Simulation summary

formula & case & method & remark & result \\
\hline
amorphous In-Zn oxide (In:Zn = 1:1) & O atom (bonded to 3 In and 1 Zn; 3.89 Å from the defect) at an O vacancy holding one H (charge +1; as H on metal; the missing O was bonded to 1 In and 3 Zn; nearest metals Zn at 2.0 Å, In at 2.2 Å, Zn at 2.3 Å, In at 3.0 Å and Zn at 3.1 Å) & r²SCAN & not checked against measurements; a learned potential made the glass; includes a lasting rearrangement of the glass; without the cell's charged background, about 0.2 eV higher per unit of positive charge; with the core hole its sign may differ & O 1s binding energy shift without final-state effects, relative to the O average in the defect-free film 0.13 eV; initial-state ΔBE(O 1s) vs. the same atom without the defect 0.09 eV \\
a-In–Ga–Zn–O with cation ratio In:Ga:Zn = 1:2:1 & O atom (bonded to 1 In, 1 Ga and 1 Zn; 2.64 Å from the defect) at interstitial H (charge -1; as a hydroxyl; nearest metals In at 2.5 Å, Zn at 2.6 Å, In at 2.7 Å, In at 2.7 Å and Zn at 2.8 Å) & r²SCAN & not checked against measurements; a learned potential made the glass; it may ionize in a larger cell; metals trap two of the electrons, and in HSE06 such forms are almost never as stable as charge +1; includes a lasting rearrangement of the glass; without the cell's charged background, about 0.2 eV higher per unit of positive charge; with the core hole its sign may differ & O 1s binding energy shift without final-state effects, relative to the O average in the defect-free film -0.35 eV; initial-state ΔBE(O 1s) vs. the same atom without the defect 0.27 eV \\
a-In–Ga–Zn–O with cation ratio In:Ga:Zn = 3:2:1 & O atom (bonded to 3 In and 1 Ga; to 2 In and 1 Ga without the defect; 2.96 Å from the defect) at interstitial H (charge -1; as a hydroxyl; nearest metals Ga at 2.6 Å, Ga at 2.6 Å, In at 2.6 Å, Ga at 2.6 Å and In at 2.7 Å) & r²SCAN & not checked against measurements; a learned potential made the glass; it may ionize in a larger cell; metals trap two of the electrons, and in HSE06 such forms are almost never as stable as charge +1; without the cell's charged background, about 0.2 eV higher per unit of positive charge; with the core hole its sign may differ & O 1s binding energy shift without final-state effects, relative to the O average in the defect-free film -0.24 eV; initial-state ΔBE(O 1s) vs. the same atom without the defect -0.10 eV \\
a-In–Ga–Zn–O with cation ratio In:Ga:Zn = 2:1:1 & O atom (bonded to 3 In and 1 Ga; 2.25 Å from the defect) at an O vacancy (charge +2; the missing O was bonded to 1 In and 2 Ga; nearest metals Ga at 1.7 Å, Ga at 2.2 Å, In at 2.3 Å, Zn at 3.1 Å and In at 3.3 Å) & r²SCAN & not checked against measurements; a learned potential made the glass; includes a lasting rearrangement of the glass; without the cell's charged background, about 0.2 eV higher per unit of positive charge; with the core hole its sign may differ & O 1s binding energy shift without final-state effects, relative to the O average in the defect-free film 0.37 eV; initial-state ΔBE(O 1s) vs. the same atom without the defect 0.56 eV \\
Ga-Zn-O in the amorphous phase (Ga:Zn at. ratio 1:2) & O atom (bonded to 3 Zn; 3.88 Å from the defect) at interstitial H (charge -1; as a hydroxyl; nearest metals Ga at 2.5 Å, Zn at 2.6 Å, Zn at 2.7 Å, Zn at 2.8 Å and Ga at 2.8 Å) & r²SCAN & not checked against measurements; a learned potential made the glass; metals trap two of the electrons, and in HSE06 such forms are almost never as stable as charge +1; without the cell's charged background, about 0.2 eV higher per unit of positive charge; with the core hole its sign may differ & O 1s binding energy shift without final-state effects, relative to the O average in the defect-free film -0.49 eV; initial-state ΔBE(O 1s) vs. the same atom without the defect 0.24 eV \\
a-In–Ga–Zn–O with cation ratio In:Ga:Zn = 3:1:1 & O atom (bonded to 1 In and 3 Zn; 3.25 Å from the defect) at an O vacancy holding one H (charge +1; as H on metal; the missing O was bonded to 2 In and 2 Zn; nearest metals Zn at 1.9 Å, Zn at 1.9 Å, In at 2.1 Å, In at 2.5 Å and Zn at 3.7 Å) & r²SCAN & not checked against measurements; a learned potential made the glass; without the cell's charged background, about 0.2 eV higher per unit of positive charge; with the core hole its sign may differ & O 1s binding energy shift without final-state effects, relative to the O average in the defect-free film 0.58 eV; initial-state ΔBE(O 1s) vs. the same atom without the defect 0.03 eV \\
a-In–Ga–Zn–O with cation ratio In:Ga:Zn = 2:3:1 & O atom (neighbours Ga at 1.89 Å (which has 4 O), Zn at 2.02 Å (4 O), Zn at 2.04 Å (4 O), In at 2.13 Å (5 O); 2.64 Å from the defect) at an O vacancy (charge +2; the missing O was bonded to 2 In and 2 Ga; nearest metals Ga at 2.2 Å, In at 2.4 Å, In at 2.5 Å, Ga at 3.0 Å and Ga at 3.3 Å) & r²SCAN & not checked against measurements; a learned potential made the glass; without the cell's charged background, about 0.2 eV higher per unit of positive charge; with the core hole its sign may differ & O 1s binding energy shift without final-state effects, relative to the O average in the defect-free film 1.23 eV; initial-state ΔBE(O 1s) vs. the same atom without the defect 0.61 eV \\
a-In–Ga–Zn–O with cation ratio In:Ga:Zn = 1:3:2 & O atom (bonded to 2 Ga and 2 Zn; to 2 Ga and 1 Zn without the defect; 3.77 Å from the defect) at interstitial H (charge -1; as a hydroxyl; nearest metals Zn at 2.3 Å, Zn at 2.4 Å, Ga at 2.6 Å, In at 2.6 Å and In at 3.0 Å) & r²SCAN & not checked against measurements; a learned potential made the glass; metals trap two of the electrons, and in HSE06 such forms are almost never as stable as charge +1; without the cell's charged background, about 0.2 eV higher per unit of positive charge; with the core hole its sign may differ & O 1s binding energy shift without final-state effects, relative to the O average in the defect-free film 0.09 eV; initial-state ΔBE(O 1s) vs. the same atom without the defect 0.14 eV \\
In-Ga-O in the amorphous phase (In:Ga at. ratio 2:1) & O atom (bonded to 2 In and 1 Ga; 3.93 Å from the defect) at interstitial H (charge -1; as a hydroxyl; nearest metals In at 2.1 Å, In at 2.4 Å, In at 2.4 Å, In at 2.7 Å and In at 2.8 Å) & r²SCAN & not checked against measurements; a learned potential made the glass; the structure isn't a minimum in HSE06; it may ionize in a larger cell; metals trap two of the electrons, and in HSE06 such forms are almost never as stable as charge +1; without the cell's charged background, about 0.2 eV higher per unit of positive charge; with the core hole its sign may differ & O 1s binding energy shift without final-state effects, relative to the O average in the defect-free film -0.42 eV; initial-state ΔBE(O 1s) vs. the same atom without the defect 0.14 eV \\
amorphous form of Ga$_2$O$_3$ & O atom (bonded to 4 Ga; 3.84 Å from the defect) at an O vacancy (charge +2; the missing O was bonded to 3 Ga; nearest metals Ga at 1.6 Å, Ga at 2.1 Å, Ga at 2.2 Å, Ga at 3.1 Å and Ga at 3.3 Å) & r²SCAN & not checked against measurements; a learned potential made the glass; includes a lasting rearrangement of the glass; without the cell's charged background, about 0.2 eV higher per unit of positive charge; with the core hole its sign may differ & O 1s binding energy shift without final-state effects, relative to the O average in the defect-free film 0.16 eV; initial-state ΔBE(O 1s) vs. the same atom without the defect -0.05 eV \\
In-Ga-O in the amorphous phase (In:Ga at. ratio 1:5) & O atom (bonded to 3 Ga; 3.12 Å from the defect) at an O vacancy holding one H (charge -1; as H on metal; the missing O was bonded to 1 In and 2 Ga; nearest metals Ga at 1.3 Å, Ga at 2.0 Å, In at 2.2 Å, Ga at 3.5 Å and Ga at 3.6 Å) & r²SCAN & not checked against measurements; a learned potential made the glass; metals trap two of the electrons, and in HSE06 such forms are almost never as stable as charge +1; without the cell's charged background, about 0.2 eV higher per unit of positive charge; with the core hole its sign may differ & O 1s binding energy shift without final-state effects, relative to the O average in the defect-free film 0.09 eV; initial-state ΔBE(O 1s) vs. the same atom without the defect -0.33 eV \\
amorphous InGaZnO4 of low density (4.75 g/cm³) & O atom (bonded to 3 In and 1 Zn; 3.23 Å from the defect) at an O vacancy (charge +2; the missing O was bonded to 2 In and 1 Ga; nearest metals Ga at 2.1 Å, In at 2.3 Å, In at 3.2 Å, In at 3.2 Å and Zn at 4.0 Å) & r²SCAN & not checked against measurements; a learned potential made the glass; includes a lasting rearrangement of the glass; without the cell's charged background, about 0.2 eV higher per unit of positive charge; with the core hole its sign may differ & O 1s binding energy shift without final-state effects, relative to the O average in the defect-free film -0.33 eV; initial-state ΔBE(O 1s) vs. the same atom without the defect 0.04 eV \\
a-Al$_2$O$_3$/a-InGaZnO$_4$ stack & model's only O atom bonded to two Al, one In and one Zn in the amorphous Al2O3 in a stack & PBEsol on HSE06 geometries & atoms' shifts narrowly missed their lab check; one small model of the interface & initial-state O 1s BE shift vs. the mean BE inside a-Al$_2$O$_3$ 0.88 eV \\
a-In–Ga–Zn–O with cation ratio In:Ga:Zn = 1:1:2 & O atom (neighbours In at 2.04 Å (which has 5 O), In at 2.12 Å (6 O), In at 2.23 Å (6 O), Zn at 2.25 Å (5 O); 3.05 Å from the defect) at an O vacancy (charge +2; the missing O was bonded to 2 In, 1 Ga and 1 Zn; nearest metals In at 2.3 Å, Zn at 2.5 Å, Ga at 2.8 Å, In at 2.8 Å and Ga at 3.0 Å) & r²SCAN & not checked against measurements; a learned potential made the glass; without the cell's charged background, about 0.2 eV higher per unit of positive charge; with the core hole its sign may differ & O 1s binding energy shift without final-state effects, relative to the O average in the defect-free film 0.03 eV; initial-state ΔBE(O 1s) vs. the same atom without the defect 0.56 eV \\
a-In–Ga–Zn–O with cation ratio In:Ga:Zn = 2:2:1 & O atom (bonded to 2 In and 1 Ga; 3.92 Å from the defect) at interstitial H (charge -1; as a hydroxyl; nearest metals In at 2.6 Å, Ga at 2.7 Å, In at 2.8 Å, Ga at 2.8 Å and In at 2.8 Å) & r²SCAN & not checked against measurements; a learned potential made the glass; metals trap two of the electrons, and in HSE06 such forms are almost never as stable as charge +1; includes a lasting rearrangement of the glass; without the cell's charged background, about 0.2 eV higher per unit of positive charge; with the core hole its sign may differ & O 1s binding energy shift without final-state effects, relative to the O average in the defect-free film -0.33 eV; initial-state ΔBE(O 1s) vs. the same atom without the defect -0.08 eV \\
In-Zn-O in the amorphous phase (In:Zn at. ratio 5:1) & O atom (bonded to 3 In and 1 Zn; 2.17 Å from the defect) at an O vacancy holding two H (charge +2; as one H on metal and a hydroxyl; the missing O was bonded to 3 In; nearest metals In at 2.0 Å, In at 2.1 Å, In at 2.3 Å, Zn at 3.4 Å and In at 3.6 Å) & r²SCAN & not checked against measurements; a learned potential made the glass; without the cell's charged background, about 0.2 eV higher per unit of positive charge; with the core hole its sign may differ & O 1s binding energy shift without final-state effects, relative to the O average in the defect-free film 0.13 eV; initial-state ΔBE(O 1s) vs. the same atom without the defect 0.22 eV \\
a-In–Ga–Zn–O with cation ratio In:Ga:Zn = 1:4:1 & O atom (bonded to 3 Ga; 3.04 Å from the defect) at an O vacancy holding one H (charge +1; as H on metal; the missing O was bonded to 1 In and 3 Ga; nearest metals Ga at 1.9 Å, Ga at 2.1 Å, Ga at 2.5 Å, In at 2.5 Å and Ga at 3.2 Å) & r²SCAN & not checked against measurements; a learned potential made the glass; without the cell's charged background, about 0.2 eV higher per unit of positive charge; with the core hole its sign may differ & O 1s binding energy shift without final-state effects, relative to the O average in the defect-free film 0.74 eV; initial-state ΔBE(O 1s) vs. the same atom without the defect 0.24 eV \\
amorphous In-Ga oxide (In:Ga = 1:2) & O atom (bonded to 2 In and 1 Ga; 4.00 Å from the defect) at an O vacancy (charge +2; the missing O was bonded to 2 In and 1 Ga; nearest metals In at 1.6 Å, Ga at 2.6 Å, In at 2.6 Å, Ga at 3.1 Å and Ga at 3.6 Å) & r²SCAN & not checked against measurements; a learned potential made the glass; includes a lasting rearrangement of the glass; without the cell's charged background, about 0.2 eV higher per unit of positive charge; with the core hole its sign may differ & O 1s binding energy shift without final-state effects, relative to the O average in the defect-free film -0.03 eV; initial-state ΔBE(O 1s) vs. the same atom without the defect 0.43 eV \\
a-In–Ga–Zn–O with cation ratio In:Ga:Zn = 1:3:6 & O atom (bonded to 3 Zn; to 4 Zn without the defect; 3.97 Å from the defect) at interstitial H (charge +1; as a hydroxyl; nearest metals Zn at 2.4 Å, Zn at 2.4 Å, Zn at 2.5 Å, Ga at 2.6 Å and Zn at 2.6 Å) & r²SCAN & not checked against measurements; a learned potential made the glass; without the cell's charged background, about 0.2 eV higher per unit of positive charge; with the core hole its sign may differ & O 1s binding energy shift without final-state effects, relative to the O average in the defect-free film -0.54 eV; initial-state ΔBE(O 1s) vs. the same atom without the defect -0.66 eV \\
amorphous In-Ga-Zn oxide (In:Ga:Zn = 5:1:6) & O atom (bonded to 3 In and 1 Zn; 3.84 Å from the defect) at interstitial H (charge -1; as a hydroxyl; nearest metals Zn at 2.4 Å, Zn at 2.4 Å, Zn at 2.4 Å, Ga at 2.6 Å and In at 2.7 Å) & r²SCAN & not checked against measurements; a learned potential made the glass; it may ionize in a larger cell; metals trap two of the electrons, and in HSE06 such forms are almost never as stable as charge +1; includes a lasting rearrangement of the glass; without the cell's charged background, about 0.2 eV higher per unit of positive charge; with the core hole its sign may differ & O 1s binding energy shift without final-state effects, relative to the O average in the defect-free film 0.04 eV; initial-state ΔBE(O 1s) vs. the same atom without the defect -0.11 eV \\
a-In–Ga–Zn–O with cation ratio In:Ga:Zn = 10:1:1 & O atom (neighbours Ga at 1.87 Å (which has 4 O), Ga at 1.88 Å (4 O), In at 2.07 Å (4 O)), defect-free, quenched sample 6 & r²SCAN & not checked against measurements; a learned potential made the glass & O 1s binding energy shift without final-state effects, relative to the O average in the defect-free film 0.90 eV \\
amorphous In-Zn oxide (In:Zn = 1:5) & O atom (bonded to 4 Zn; 3.44 Å from the defect) at an O vacancy (charge 0; the missing O was bonded to 1 In and 3 Zn; nearest metals In at 2.1 Å, Zn at 2.2 Å, Zn at 2.5 Å, Zn at 2.7 Å and Zn at 3.1 Å) & r²SCAN & not checked against measurements; a learned potential made the glass; it may ionize in a larger cell; with the core hole its sign may differ & O 1s binding energy shift without final-state effects, relative to the O average in the defect-free film -0.06 eV; initial-state ΔBE(O 1s) vs. the same atom without the defect 0.07 eV \\
amorphous In-Zn oxide (In:Zn = 1:3) & O atom (bonded to 2 In and 2 Zn; 3.21 Å from the defect) at interstitial H (charge -1; as a hydroxyl; nearest metals Zn at 2.4 Å, Zn at 2.4 Å, Zn at 2.7 Å, Zn at 2.8 Å and Zn at 2.9 Å) & r²SCAN & not checked against measurements; a learned potential made the glass; it may ionize in a larger cell; metals trap two of the electrons, and in HSE06 such forms are almost never as stable as charge +1; includes a lasting rearrangement of the glass; without the cell's charged background, about 0.2 eV higher per unit of positive charge; with the core hole its sign may differ & O 1s binding energy shift without final-state effects, relative to the O average in the defect-free film 0.49 eV; initial-state ΔBE(O 1s) vs. the same atom without the defect 0.06 eV \\
Ga-Zn-O in the amorphous phase (Ga:Zn at. ratio 1:5) & O atom (bonded to 1 Ga and 3 Zn; 2.86 Å from the defect) at interstitial H (charge -1; as H on metal; nearest metals Zn at 1.6 Å, Zn at 1.8 Å, Zn at 3.1 Å, Zn at 3.2 Å and Ga at 3.3 Å) & r²SCAN & not checked against measurements; a learned potential made the glass; usually not the lowest form at this charge; without the cell's charged background, about 0.2 eV higher per unit of positive charge; with the core hole its sign may differ & O 1s binding energy shift without final-state effects, relative to the O average in the defect-free film -0.22 eV; initial-state ΔBE(O 1s) vs. the same atom without the defect 0.23 eV \\